{"formula": "SiZnZr₂", "sg": "Amm2", "case": "neutral V_Zr (next to 3 Si and 4 Zn), 28-atom supercell", "xc": "LDA", "density of states within about 0.4 eV of the Fermi level [states/eV per atom]": 0.730}
{"formula": "PtSe₂Te₂Zr", "sg": "P3m1", "case": "As_Se (next to 3 Zr), sublattice concentration 1/8", "xc": "rVV10", "density of states within about 0.4 eV of the Fermi level [states/eV per atom]": 0.246}